With DFT (r2SCAN), we obtain for cubic ZrCoH₆ in #216 a frequency of the highest optical mode at q = 0 neglecting LO–TO splitting of 1794 cm^-1, a frequency of the lowest-lying optical mode of 210 cm^-1 and a H vibrational wavenumber (in phase with its own images) of 1197 cm^-1.